| Crystal | Space group | System | Method | Remark | Result |
|---|---|---|---|---|---|
| 3C-SiC | F$\bar{4}$3m | In hopping between interstitial positions, path: the lowest for long-range travel, charge +3 | PBEsol | not checked against measurements | migration energy barrier 3.29 eV; volume of migration, defined as +∂E$_{m}$/∂p 2.3 Å³; biaxial strain sensitivity of the activation energy for migration, (001) plane, tension positive, signed minimum over orientations -126 meV/%; rate of change of the diffusion barrier with equibiaxial tensile strain in the (001) plane, highest value over orientations 1 meV/%; lower limit over orientations of the slope of hopping barrier versus tensile strain, uniaxial loading along [110] -164 meV/%; upper limit over orientations of the slope of hopping barrier versus tensile strain, uniaxial loading along [110] 76 meV/% |
| hexagonal La$_{2}$O$_{3}$ | P$\bar{3}$m1 | diffusion of the Sn$_{\mathrm{La}}$-V$_{\mathrm{La}}$ complex, path: the lowest for long-range travel within one plane, charge -2 | PBEsol | not checked against measurements | migration energy barrier 1.50 eV |
| diamond cubic Si | Fd$\bar{3}$m | Cl hopping between interstitial positions, path: the lowest for long-range travel, charge +1 | HSE06 | - | migration energy barrier 2.01 eV |
| Al-Sc compound Al$_{3}$Sc | Pm$\bar{3}$m | Al–vacancy pair on the Sc sublattice | RPBE | the same calculation in r2SCAN missed its lab check on diffusion in compounds | migration energy barrier 3.03 eV; E$_{a}$ of diffusion including the defect formation energy, stoichiometric compound at 300 °C 5.65 eV; migration barrier E$_{m}$ (reference: lowest metastable intermediate on the minimum-energy path) 1.86 eV |
| MnP-type NiSi | Pnma | N hopping between interstitial positions, path: the lowest for long-range travel along one line | RPBE | not checked against measurements | migration energy barrier 0.69 eV |
| vacancy left by removing one Al atom from the Al/Ni-terminated (211) surface of CsCl-type NiAl | - | ideal cut | RPBE | the same calculation in r2SCAN missed its lab check on pure metals' adatoms | migration energy along [01$\bar{1}$] 1.24 eV; ΔE$_{f}$ + ΔE$_{m}$ for diffusive transport along [01$\bar{1}$], stoichiometric crystal at 300 °C 1.75 eV |
| monoclinic HfO$_{2}$ | P2$_{1}$/c | Mn hopping between interstitial positions, path: the lowest for long-range travel along one line, charge +2 | PBEsol | a change of spin could lower the barrier; not checked against measurements | migration energy barrier 3.26 eV; volume of migration, defined as +∂E$_{m}$/∂p 8.6 Å³ |
| Al-Ti compound Al$_{3}$Ti | I4/mmm | Ti self-interstitial (Ti$_{\mathrm{i}}$), D022 structure | r²SCAN | this method missed its lab check on diffusion in compounds; its lowest form is Ti on Al's site plus Al interstitial; uses lower magnetic states in which it wasn't relaxed | E$_{m}$ in the basal plane 1.93 eV; sum of defect formation energy and basal-plane migration barrier, stoichiometric crystal at 300 °C 5.50 eV; in-plane (basal) migration barrier E$_{m}$ (reference: lowest metastable intermediate on the path) 1.34 eV; energy of the saddle point for in-plane (basal) diffusion above the unreconstructed defect configuration 0.66 eV; activation energy for migration along [001] 2.06 eV; E$_{a}$ of diffusion along [001], formation energy included, stoichiometric material at 300 °C 5.63 eV |